With r2SCAN+rVV10, we obtain for the short-circuited Cu/o-ZrO2/Cu heterostructure (polar Pca2_1 phase, all layers (111)-oriented) (6 cation planes thick, fcc Cu strained to fit the film, abrupt single-domain model, polarization counted from cubic fluorite, at the interface that the polarization points toward) (remark: not checked against measurements; the electrode is strained by up to 5.3%) an areal density of O(film)–Cu(electrode) contacts of 6.6 per nm², a smallest interatomic separation between film-side O and electrode-side Cu of 2.00 angstrom, an average O(film)–Cu(electrode) contact distance of 2.09 angstrom, an areal density of Zr(film)–Cu(electrode) contacts of 32.8 per nm², a smallest interatomic separation between film-side Zr and electrode-side Cu of 2.89 angstrom and an average Zr(film)–Cu(electrode) contact distance of 3.26 angstrom. With harmonic transition-state theory on rev-vdW-DF2, we obtain for CCHCHCHCCHCHC* → CCHCHCHC* + CHCHC* on Rh(111) precovered with 3.0 I atoms/nm² (1.01 nm² cell) (remark: this method missed its lab check on clean surfaces' barriers) a log10(k1/s⁻¹), forward step, T = 200 °C of 2.0, a log10(k1/s⁻¹), forward step, T = 300 °C of 4.1, a log10(k1/s⁻¹), forward step, T = 400 °C of 5.6 and a log10(k_rev/s⁻¹) at 300 °C, per site at unit coverages of -0.3. With HSE06 on r2SCAN geometries, we obtain for an In atom (bonded to 5 O; 3.28 Å from the defect) at interstitial H (charge +1; as a hydroxyl; nearest metals Ga at 2.4 Å, Ga at 2.6 Å, In at 2.8 Å, Zn at 3.1 Å and In at 3.3 Å) in amorphous InGaZnO_x (In/Ga/Zn molar ratio 1/1/2) (remark: such values missed their lab check, which had only other elements; a learned potential made the glass) a ¹¹⁵In C_Q of -133 MHz. Calculations on the reaction CHOH* → COH* + H* on Ir(111) with r2SCAN+rVV10//rev-vdW-DF2 (remark: not checked against measurements) yield an energy of reaction with all species adsorbed separately of -0.77 eV. Calculations on a pair of neutral Mg and Kr atoms in vacuum (lowest electronic state found, relative to the separate atoms) with scalar-relativistic MP2 (remark: not checked against measurements) yield an interaction energy at a separation of 1.8 Å of 5.706 eV, an interaction energy at a separation of 2 Å of 3.095 eV, an interaction energy at a separation of 2.2 Å of 1.793 eV, an interaction energy at a separation of 2.4 Å of 1.096 eV, an interaction energy at a separation of 2.6 Å of 0.689 eV and an interaction energy at a separation of 2.8 Å of 0.432 eV. With r2SCAN+rVV10, we obtain for the W/o-Hf0.5Zr0.5O2/W stack in short circuit ((001)-oriented Pca2_1 film, (110)-oriented metal) (8 cation planes thick, ordered alloy, bcc W strained to fit the film, single domain, polarization counted from cubic fluorite, with Si in place of all the outermost cations at its top interface, polarized toward the top interface, at the interface that the polarization points toward) (remark: not checked against measurements; the film reconstructed here) a vertical distance between the outermost film cations and the electrode's surface plane of 2.37 angstrom, an out-of-plane buckling of the electrode's atomic layer adjacent to the film of 0.32 angstrom, a total Bader charge in the interface-side half of the electrode slab of 4.20 e/nm², an average net Bader charge of the outermost O in the film of -1.46 e and a maximum height of the film's O atoms above its outermost cation plane of 1.18 angstrom. Calculations on La-substituted wurtzite AlN (16.7% cation-site substitution) ((0001) film at -1% biaxial strain, one quasi-random Al40La8N48 cell, lowest unconstrained path found for polarization reversal in 48 formula units) with LDA (remark: not checked against measurements) yield a polarisation switching barrier of 50.1 meV per formula unit. Calculations on C at the asymmetric 35.4° grain boundary (1 -4 1)/(-11 -4 5) (Σ27) in bcc Mo (lowest arrangement found, 1.58 solute atoms per nm²) with r2SCAN (remark: not checked against measurements; the solute changed the boundary's structure) yield an average segregation energy per solute atom (reference: most stable site in bulk Mo, negative if bound) of -2.84 eV. With HSE06, we obtain for an Ir_i center in alpha-Al2O3 (net spin 1 μB at charge +2 and 0 μB at charge +1) (remark: such energies were too low in their lab check) a vertical photoluminescence energy for electron capture at charge +2 of 1.64 eV, an E_opt (vertical), electron photoionization to the conduction band from charge +1 of 5.49 eV, a vertical PL energy, valence band hole captured by the defect at q = +1 of 2.63 eV and a vertical optical transition energy for hole ionization at q = +2 of 6.48 eV. Calculations on a Ga atom (with a share of the trapped electrons; neighbours O at 1.93, 1.99, 2.01 and 2.08 Å; nearest metal Zn at 2.39 Å; 2.26 Å from the defect) at an O vacancy holding one H (charge -1; as H on metal; the missing O was bonded to 1 Ga and 3 Zn; nearest metals Zn at 1.4 Å, Zn at 1.9 Å, Zn at 2.0 Å, Ga at 2.3 Å and Zn at 3.3 Å) in amorphous Ga-Zn oxide (Ga:Zn = 1:5) with HSE06 ΔSCF on r2SCAN geometries (remark: not checked against measurements; a learned potential made the glass; it may ionize in a larger cell; metals trap two of the electrons, and in HSE06 such forms are almost never as stable as charge +1; without the cell's charged background, about 0.2 eV higher per unit of positive charge) yield a Ga 2p chemical shift in binding energy, referenced to the average of all Ga sites in the defect-free film of -0.94 eV. With r2SCAN, we obtain for a Ga atom (bonded to 4 O; 3.62 Å from the defect) at interstitial H (charge +1; as a hydroxyl; nearest metals Ga at 2.3 Å, Zn at 2.7 Å, In at 2.7 Å, Ga at 2.9 Å and In at 2.9 Å) in amorphous InGaZnO_x (In/Ga/Zn molar ratio 1/3/2) (remark: not checked against measurements; a learned potential made the glass; without the cell's charged background, about 0.2 eV higher per unit of positive charge; with the core hole its sign may differ) an initial-state Ga 1s binding energy relative to the average for gallium in the defect-free film of 0.29 eV and an initial-state Ga 1s core-level binding energy shift relative to the same atom in the defect-free structure of -0.01 eV. Calculations on the (211) surface of NiSi2 in Fm-3m with optB88-vdW//rev-vdW-DF2 (remark: not checked against measurements; in this method the crystal is unstable against its neighbouring phases) yield a surface energy per unit area of 1.29 J/m^2. Calculations on A15 IrMo3 with r2SCAN (remark: the lattice has imaginary phonons at 295 K in one or more functionals) yield a unit-cell edge length a of 4.968 angstrom. Experimentally, IrMo3 (Pm-3n) has a = 4.97 Å (A15). With binary-encounter-Bethe (BEB) theory on Hartree-Fock orbitals with an ωB97M-V threshold, we obtain for gaseous ZrCpBr2 (name: dibromo(cyclopentadienyl)zirconium) (remark: not checked against measurements; Hartree-Fock's electronic state may differ from DFT's) a total electron-impact ionization cross section at 50 eV of 21.7 Å², a total electron-impact ionization cross section at 70 eV of 22.5 Å², a total electron-impact ionization cross section at 100 eV of 21.4 Å², a total electron-impact ionization cross section at 200 eV of 16.6 Å², a total electron-impact ionization cross section at 500 eV of 9.54 Å² and a total electron-impact ionization cross section at 1000 eV of 5.74 Å². Calculations on single-layer In2S3 with an α-In2Se3-type structure (at -1% biaxial strain, in a form with sixfold metals and the middle anion moved along a lattice vector, on the polar form's lattice) with r2SCAN (remark: not checked against measurements) yield a ΔE_tot w.r.t. the polar polymorph of -8.63 meV per 5-atom cell. Calculations on a pair of neutral Al and Pt atoms in vacuum (lowest electronic state found, positive if the Pt end is positive) with scalar-relativistic r2SCAN yield a dipole moment at R = 0.25 Å of -2.57 D, a dipole moment at R = 0.3 Å of -4.13 D, a dipole moment at R = 0.35 Å of -3.15 D, a dipole moment at R = 0.4 Å of -0.70 D, a dipole moment at R = 0.45 Å of 0.06 D and a dipole moment at R = 0.5 Å of 0.16 D. Calculations on Zn on In's site in InGaZnO4 in P2/m (with its cations ordered, in its lowest form at each charge) with HSEsol (remark: not checked against measurements) yield a relaxation volume of the defect with charge 0 of -5.0 Å³. Calculations on Li2La2Ge3 in Cmcm (r2SCAN structure, axes a < c < b) with LAK yield a ⟨vF⟩ of 4.39 ×10⁵ m/s. Calculations on the aqueous cleavage of the Al-O bond of Al(OH)2(H2O)-OSi(OH)3 (a cluster model of a silicate of Al) by water (helped by NH3) (3 further explicit waters, etchant at 1 mol/L, hydrolysis) with LC-ωPBE-D3(BJ)/SMD//B3LYP-D4 (remark: this method missed its lab check; the change with temperature is unreliable; the metal has fewer neighbors than in many solids, so may react far more easily than its film; the metal may hold too few waters; ωB97M-V's barriers on metals are below measured ones; forms with a further bridge, which can be much lower, were left out) yield a common logarithm of the transition-state theory (TST) rate per bond per second in 1 molar etchant at 80 °C of 0.6. With HSE06, we obtain for Hf0.5Zr0.5O2 in the tetragonal P42/nmc structure with V replacing 12.5% of the cations and N replacing 6.25% of the anions (stress-free, one quasi-random Hf14Zr14V4O60N4 cell) (remark: not checked against measurements; the tetragonal cell is distorted, and is tetragonal only on average) an average ion-clamped dielectric constant ε∞ of 4.83. Calculations on the reaction O-H* + MoOCl4 → O-MoOCl3* + HCl on OH-covered Cu2O(100) (5.6 bridging OH per nm²), a model for native Cu oxide (1.43 nm² cell) with r2SCAN+rVV10 (remark: not checked against measurements) yield an energy of the adsorbed products relative to the separated reactants of -2.27 eV, an energy of the separated products relative to the separated reactants of -1.97 eV and an E_des of the gaseous product of 0.30 eV. With harmonic transition-state theory on r2SCAN+rVV10//rev-vdW-DF2, we obtain for CO_ad → Cad + O_ad on the (10-15) surface of Ru (remark: the same calculation in rev-vdW-DF2 missed its lab check on barriers) a log10(k1/s⁻¹), forward step, T = 200 °C of 3.0, a log10(k1/s⁻¹), forward step, T = 300 °C of 4.7, a log10(k1/s⁻¹), forward step, T = 400 °C of 5.9, a log10(k_rev/s⁻¹) at 300 °C, per site at unit coverages of 1.0 and a base-10 logarithm of the reactive sticking coefficient at 300 °C of 0.0. With PBEsol, we obtain for Bi at the coincidence interface of Cu(111) with N-terminated WC-type TaN(0001) (one solute atom per 0.66 nm², matched at 4:3 surface cells, rotated by 30°, TaN strained by -0.6% and -0.6%) (remark: the same calculation in r2SCAN missed its lab check; an idealized interface, with no sites tried inside the TaN; the fracture surfaces are metastable) a change in ideal work of separation per segregant atom, Rice-Wang thermodynamic model, segregant on the TaN fracture surface (negative if embrittling) of -2.85 eV. Calculations on an O atom (bonded to 3 In and 1 Ga; 3.74 Å from the defect) at an O vacancy (charge 0; the missing O was bonded to 1 In and 2 Ga; nearest metals Ga at 2.0 Å, In at 2.1 Å, Ga at 2.3 Å, In at 2.4 Å and In at 3.2 Å) in amorphous ternary oxide containing indium and gallium in a mole ratio of 2 to 1 with LAK on r2SCAN geometries (remark: such values missed their lab check; a learned potential made the glass) yield a C_Q(¹⁷O) of -1.59 MHz.